{"formula": "V₂CO", "sg": "Cmcm", "xc": "r2SCAN", "volume per atom [A^3/atom]": 9.1}
{"formula": "gallium monophosphide (GaP)", "sg": "P4₂/mnm", "case": "(0 0 1) slab, 5.8 Å thick film", "xc": "r2SCAN", "surface energy per unit area [J/m2]": 0.87, "observed": "GaP (zinc-blende, F-43m): surface energy = 1.9 J/m² ((110) face)"}
{"formula": "Ga5P2Sb3", "sg": "Imm2", "case": "(010) surface, 10.3 Å film", "xc": "HSE06", "conduction band minimum below the vacuum level [eV]": 4.12}
{"formula": "Ga₂AlN₃", "sg": "P-4m2", "case": "neutral gallium vacancy defect (site 3 of 3), 48-atom cell, chemical potentials of the pure elements", "xc": "PET-OMat-S+D3(BJ) (machine-learned potential)", "formation energy E_f [eV]": 7.33}
{"formula": "ZrAlMoN₃", "sg": "I4mm", "xc": "r2SCAN", "density of states N(E) averaged over approximately EF ± 0.2 eV [states/eV per atom]": 0.440}
{"formula": "CaAgF₄", "sg": "I4₁/a", "xc": "r2SCAN", "lattice parameter a [Å]": 5.736, "c [Å]": 9.991, "calculated density [g/cc]": 4.524, "mean nearest-neighbour (NN) spacing [Å]": 2.135, "smallest interatomic separation [Å]": 2.102}
{"formula": "TiV₅Sb₂", "sg": "P-4m2", "case": "neutral vanadium vacancy defect (site 1 of 2), 32-atom host supercell", "xc": "r2SCAN+SOC", "density of states N(E) averaged over approximately EF ± 0.4 eV [states/eV per atom]": 0.955}
{"formula": "La₇RuPt₄", "sg": "Cm", "case": "gold substituting for platinum (site 4 of 4), 1/12 substitution", "xc": "PBEsol", "density of states N(E) averaged over approximately EF ± 0.4 eV [states/eV per atom]": 0.763}
{"formula": "Sr4SiGeO8", "sg": "Cmmm", "xc": "AM05", "volume per atom [A^3/atom]": 12.5}
{"formula": "Ni6In2N", "sg": "Fm-3m", "xc": "r2SCAN", "density of states N(E) averaged over approximately EF ± 0.2 eV [states/eV per atom]": 0.580}
{"formula": "NbPt₆In", "sg": "P4/mmm", "case": "tungsten substituting for niobium, 1/4 substitution", "xc": "r2SCAN", "substitutional energy [eV]": 2.31}
{"formula": "Ga₂SnTe", "sg": "I-42d", "case": "bismuth substituting for tellurium, 1/10 substitution", "xc": "MS-PBEl", "calculated highest occupied to lowest unoccupied eigenvalue gap [eV]": 0.000}
{"formula": "TiCl2", "sg": "R3m", "case": "sheet, 1 layer", "xc": "r2SCAN+D3(BJ)", "direction-averaged hole mass mh (harmonic mean) [m₀]": 0.592}
{"formula": "CaAg2Si2", "sg": "I4/mmm", "case": "neutral Ca vacancy, 25-atom cell, from the pure elements", "xc": "MACE-MPA-0 (machine-learned potential)", "formation energy E_f [eV]": 3.25}
{"formula": "ZrGa₂Al", "sg": "I-4m2", "case": "(1 0 0) slab, 5.8 Å thick film", "xc": "r2SCAN", "surface energy per unit area [J/m2]": 1.70}
{"formula": "ZnAs₂F₁₂", "sg": "P-1", "case": "two-dimensional crystal, thickness of 2 layers", "xc": "r2SCAN", "conduction band minimum below the vacuum level [eV]": 6.01}
{"formula": "BaGa2Ge2", "sg": "P-3m1", "case": "(10-11) surface, 13.4 Å film", "xc": "LDA", "remark": "doubtful: it includes the strain energy of another functional's geometry", "surface energy per unit area [J/m2]": 0.51}
{"formula": "NbRh₄Al₅", "sg": "P4/mmm", "case": "titanium substituting for niobium, 1/4 substitution", "xc": "r2SCAN", "substitutional energy [eV]": -0.31}
{"formula": "La2Ni2GeSi", "sg": "P4mm", "case": "Cu substituting for Si, 1 in 4", "xc": "PBEsol", "substitutional energy [eV]": 1.75}
{"formula": "CoNi₃B₄", "sg": "Pm", "xc": "PBEsol", "polycrystalline longitudinal sound velocity [km/s]": 7.876, "shear sound speed (polycrystalline) [km/s]": 4.113, "Debye temperature from elastic constants [K]": 691.2}
{"formula": "Ti₂MoMn₃", "sg": "P4/mmm", "case": "(1 1 0) slab, 6.2 Å thick film", "xc": "PBEsol", "surface energy per unit area [J/m2]": 3.01}
{"formula": "PtSeTe", "sg": "C2/m", "case": "(010) surface, 8.0 Å film", "xc": "PET-OMat-S (machine-learned potential)", "surface energy per unit area [J/m2]": 0.74}
{"formula": "Hg4Zn5CdS6Te4", "sg": "Cm", "xc": "Stillinger-Weber (force field)", "compression modulus [GPa]": 72}
{"formula": "K₂CdSbH", "sg": "P2₁/m", "case": "(1 0 0) slab, 7.1 Å thick film", "xc": "HSE06", "film thickness (nucleus to nucleus) [Å]": 5.357, "smallest interatomic separation [Å]": 1.907}